- VMn2Co5 (I4/mmm): r2SCAN meta-GGA shortest Co–Co bond length 2.45 Å, nearest-neighbour bond length d(V–Co) 2.45 Å, nearest-neighbour bond length d(Mn–Co) 2.52 Å
- ordered AgTe0.5Se1.5 (Cc): r2SCAN+rVV10 nearest-neighbour bond length d(Te–Se) 2.66 Å, nearest-neighbour bond length d(Ag–Se) 2.70 Å
- TmCoGe2 (Cmcm): r2SCAN meta-GGA nearest-neighbour bond length d(Co–Ge) 2.22 Å, nearest-neighbour bond length d(Tm–Ge) 3.05 Å
- CaLa4Bi5 (Immm): r2SCAN+rVV10 nearest-neighbour bond length d(La–Bi) 3.27 Å, nearest-neighbour bond length d(Ca–Bi) 3.30 Å
- Ba3Zn11 (Immm): r2SCAN meta-GGA shortest Zn–Zn bond length 2.51 Å, nearest-neighbour bond length d(Ba–Zn) 3.36 Å
- La2Co3As4 (P-4m2): r2SCAN meta-GGA nearest-neighbour bond length d(Co–As) 2.31 Å, nearest-neighbour bond length d(La–Co) 3.13 Å
- Ba3MnMo2O9 (C2): r2SCAN+U nearest-neighbour bond length d(Mo–O) 1.87 Å, nearest-neighbour bond length d(Mn–O) 2.13 Å, nearest-neighbour bond length d(Ba–O) 2.82 Å
- ordered SrMg0.5Zn1.5Cu2 (P-4m2): r2SCAN meta-GGA nearest-neighbour bond length d(Cu–Zn) 2.47 Å, nearest-neighbour bond length d(Mg–Cu) 2.63 Å, nearest-neighbour bond length d(Sr–Cu) 3.25 Å
- Ce3IrI3 (I4132): r2SCAN+rVV10 nearest-neighbour bond length d(Ce–Ir) 2.86 Å, nearest-neighbour bond length d(Ce–I) 3.28 Å
- CeCuCd (P-62m): r2SCAN meta-GGA nearest-neighbour bond length d(Cu–Cd) 2.74 Å, nearest-neighbour bond length d(Ce–Cu) 3.05 Å
- ordered RbNa0.5Li0.5S (Ibam): r2SCAN+rVV10 nearest-neighbour bond length d(Li–S) 2.59 Å, nearest-neighbour bond length d(Na–S) 2.75 Å, nearest-neighbour bond length d(Rb–S) 3.30 Å
- Ti2TaZn2 (I4/mmm): r2SCAN meta-GGA shortest Zn–Zn bond length 2.62 Å, nearest-neighbour bond length d(Ti–Zn) 2.79 Å, shortest Ta–Ta bond length 2.81 Å
- NaV4O10 (P-1): r2SCAN+U nearest-neighbour bond length d(V–O) 1.59 Å, nearest-neighbour bond length d(Na–O) 2.35 Å
- Co2ZnIn5 (P4_2/m): r2SCAN meta-GGA nearest-neighbour bond length d(Co–Zn) 2.54 Å, nearest-neighbour bond length d(Co–In) 2.55 Å
- Sr2NiRhIn4 (Amm2): r2SCAN meta-GGA nearest-neighbour bond length d(Ni–In) 2.69 Å, nearest-neighbour bond length d(Rh–In) 2.77 Å, nearest-neighbour bond length d(Sr–Ni) 3.03 Å, nearest-neighbour bond length d(Sr–Rh) 3.03 Å
- ordered SrIn0.5Ga2Al1.5 (P-4m2): r2SCAN meta-GGA nearest-neighbour bond length d(Ga–Al) 2.54 Å, nearest-neighbour bond length d(In–Ga) 2.74 Å, nearest-neighbour bond length d(Sr–Al) 3.42 Å
- Hf3Zr3CoSb2 (P-62m): r2SCAN meta-GGA nearest-neighbour bond length d(Hf–Co) 2.57 Å, nearest-neighbour bond length d(Zr–Sb) 2.97 Å
- Cs2LaPrS4 (P2/m): r2SCAN+rVV10 nearest-neighbour bond length d(Pr–S) 2.89 Å, nearest-neighbour bond length d(La–S) 2.91 Å, nearest-neighbour bond length d(Cs–S) 3.50 Å
- AgTcO4Br (C2/m): r2SCAN meta-GGA nearest-neighbour bond length d(Tc–O) 1.68 Å, nearest-neighbour bond length d(Ag–O) 2.16 Å, shortest Br–Br bond length 2.57 Å
- AgInF5 (Immm): r2SCAN meta-GGA nearest-neighbour bond length d(Ag–F) 2.02 Å, nearest-neighbour bond length d(In–F) 2.04 Å
- RhPdCu (Pmmn): r2SCAN meta-GGA nearest-neighbour bond length d(Pd–Cu) 2.54 Å, shortest Rh–Rh bond length 2.64 Å
- CaSiTeO6 (P312): r2SCAN meta-GGA nearest-neighbour bond length d(Si–O) 1.80 Å, nearest-neighbour bond length d(Te–O) 1.92 Å, nearest-neighbour bond length d(Ca–O) 2.38 Å
- Nd2B5 (C2/c): r2SCAN meta-GGA shortest B–B bond length 1.61 Å, nearest-neighbour bond length d(Nd–B) 2.69 Å
- Ti6GaSn (Pm-3): r2SCAN meta-GGA shortest Ti–Ti bond length 2.53 Å, nearest-neighbour bond length d(Ti–Ga) 2.89 Å, nearest-neighbour bond length d(Ti–Sn) 2.92 Å